polar Pca2₁ HfO2 containing Sr on 6.25% of cation sites together with compensating O-site vacancies on 3.12% of O sites, (111) epitaxial film, biaxial strain of -2%, alloy modelled by one Hf30Sr2O62 SQS, spatially uniform switching where the spacer layers turn polar and the polar layers turn into spacers
functional: HSE06 on r²SCAN+rVV10 geometries
remark: not checked against measurements
energy barrier to polarisation reversal, ΔEb: 69.8 meV per formula unit

wurtzite GaN co-doped with Ca (8.33% of cation sites) and Zr (8.33% of cation sites), (0001) epitaxial film, 0% biaxial strain, alloy modeled by one Ga40Ca4Zr4N48 SQS, polarization reversal of 48 formula units along the lowest path found without constraints
functional: HSE06 on r²SCAN+rVV10 geometries
remark: not checked against measurements
energy barrier to polarisation reversal, ΔEb: 86.4 meV per formula unit

polar Pca2₁ Hf0.5Zr0.5O2 containing Y on 12.5% of cation sites together with compensating O-site vacancies on 3.12% of O sites, (001) epitaxial film, 0% biaxial strain, alloy modeled by one Hf14Zr14Y4O62 SQS, polarization reversal of 32 formula units along the lowest path found without constraints
functional: LDA
remark: not checked against measurements
energy barrier to polarisation reversal, ΔEb: 65.7 meV per formula unit

polar Pca2₁ HfO2 containing Al on 12.5% of cation sites together with compensating O-site vacancies on 3.12% of O sites, (001) thin film, in-plane biaxial strain -2%, one Hf28Al4O62 quasirandom supercell, homogeneous ferroelectric switching along the Pbcm path in which O²⁻ penetrates the cation planes
functional: PBEsol
remark: not checked against measurements; a more distorted form of the stress-free polar phase is lower
energy barrier to polarisation reversal, ΔEb: 153.5 meV per formula unit
energy offset of the reversed-polarization state from the starting state, without dopant migration: 10.6 meV per formula unit
spontaneous polarization Ps (half the switched charge along c): 82.3 μC/cm²

polar Pca2₁ Hf0.5Zr0.5O2 containing Ba on 6.25% of cation sites together with compensating O-site vacancies on 3.12% of O sites, (001) thin film, in-plane biaxial strain +2%, one Hf15Zr15Ba2O62 quasirandom supercell, homogeneous ferroelectric switching along the Pbcm path in which O²⁻ penetrates the cation planes
functional: r2SCAN
remark: not checked against measurements
energy barrier to polarisation reversal, ΔEb: 148.0 meV per formula unit
energy offset of the reversed-polarization state from the starting state, without dopant migration: 0.9 meV per formula unit
spontaneous polarization Ps (half the switched charge along c): 67.4 μC/cm²

polar orthorhombic (Pca21) ZrO2 with Se on 3.12% of the anion sites, stress-free, Zr32O62Se2 cell, lowest unconstrained path found for polarization reversal in 32 formula units
functional: r²SCAN+rVV10
remark: not checked against measurements
energy barrier to polarisation reversal, ΔEb: 24.4 meV per formula unit

Pca2₁ Hf0.5Zr0.5O2 with Sc on 3.12% and P on 3.12% of the cation sites, zero stress, single Hf15Zr15ScPO64 SQS, homogeneous polarization switching via the tetragonal phase
functional: PBEsol
remark: not checked against measurements; the tetragonal structure is distorted
energy barrier to polarisation reversal, ΔEb: 47.0 meV per formula unit
energy offset of the reversed-polarization state from the starting state, without dopant migration: -1.2 meV per formula unit
spontaneous polarization Ps (half the switched charge along c): 48.6 μC/cm²

polar orthorhombic (Pca21) Hf0.5Zr0.5O2 with Al on 6.25% of the cation sites and F on 3.12% of the anion sites, stress-free, one quasi-random Hf15Zr15Al2O62F2 cell, uniform polarization reversal with oxygen crossing the cation planes, through Pbcm
functional: r²SCAN+rVV10
remark: not checked against measurements
energy barrier to polarisation reversal, ΔEb: 138.4 meV per formula unit
energy offset of the reversed-polarization state from the starting state, without dopant migration: 2.8 meV per formula unit
spontaneous polarization Ps (half the switched charge along c): 71.8 μC/cm²

Pca2₁ Hf0.5Zr0.5O2 with Zn on 3.12% and W on 3.12% of the cation sites, unstressed, a single quasi-random Hf15Zr15ZnWO64 supercell, uniform P reversal in which polar and spacer layers trade places
functional: PBEsol
remark: not checked against measurements; another path to the same state is lower
energy barrier to polarisation reversal, ΔEb: 77.6 meV per formula unit

polar orthorhombic (Pca21) Hf0.5Zr0.5O2 with Mg on 6.25% of the cation sites and Nb on 12.5% of the cation sites, stress-free, one quasi-random Hf13Zr13Nb4Mg2O64 cell, lowest unconstrained path found for polarization reversal in 32 formula units
functional: r²SCAN+rVV10
remark: not checked against measurements
energy barrier to polarisation reversal, ΔEb: 39.5 meV per formula unit

polar Pca2₁ HfO2 containing La on 6.25% of cation sites together with compensating O-site vacancies on 1.56% of O sites, (111) thin film, in-plane biaxial strain +2%, one Hf30La2O63 quasirandom supercell, homogeneous ferroelectric switching along the Pbcm path in which O²⁻ penetrates the cation planes
functional: r2SCAN
remark: not checked against measurements
energy barrier to polarisation reversal, ΔEb: 172.4 meV per formula unit
energy offset of the reversed-polarization state from the starting state, without dopant migration: 1.2 meV per formula unit
spontaneous polarization Ps (half the switched charge along c): 71.8 μC/cm²

polar orthorhombic (Pca21) HfO2 with Lu on 6.25% of the cation sites and compensating vacancies on 1.56% of the O sites, (001) film at 0% biaxial strain, one quasi-random Hf30Lu2O63 cell, uniform polarization reversal with oxygen crossing the cation planes, through Pbcm
functional: PBEsol
remark: not checked against measurements
energy barrier to polarisation reversal, ΔEb: 171.1 meV per formula unit
energy offset of the reversed-polarization state from the starting state, without dopant migration: 2.4 meV per formula unit
spontaneous polarization Ps (half the switched charge along c): 67.0 μC/cm²

Pca2₁ HfO2 with 12.5% Ti on the cation sites, (001) thin film, in-plane biaxial strain 0%, one Hf28Ti4O64 quasirandom supercell, homogeneous ferroelectric switching along the Pbcm path in which O²⁻ penetrates the cation planes
functional: HSE06 on r²SCAN+rVV10 geometries
remark: not checked against measurements
energy barrier to polarisation reversal, ΔEb: 163.6 meV per formula unit

wurtzite GaN co-doped with Mg (4.17% of cation sites) and Sn (4.17% of cation sites), 0 GPa, one Ga44Mg2Sn2N48 quasirandom supercell, lowest of the unconstrained ferroelectric switching paths found, 48 formula units
functional: HSE06 on r²SCAN+rVV10 geometries
remark: not checked against measurements
energy barrier to polarisation reversal, ΔEb: 104.3 meV per formula unit

wurtzite AlN with Y on 8.33% of the cation sites, (0001) film at -3% biaxial strain, one quasi-random Al44Y4N48 cell, lowest unconstrained path found for polarization reversal in 48 formula units
functional: LDA
remark: not checked against measurements
energy barrier to polarisation reversal, ΔEb: 79.4 meV per formula unit

wurtzite AlN co-doped with Ca (8.33% of cation sites) and Ti (8.33% of cation sites), film orientation (0001), biaxial strain +1%, one Al40Ca4Ti4N48 SQS, switching path: uniform, via layered hexagonal
functional: HSE06 on r²SCAN+rVV10 geometries
remark: not checked against measurements
energy barrier to polarisation reversal, ΔEb: 295.3 meV per formula unit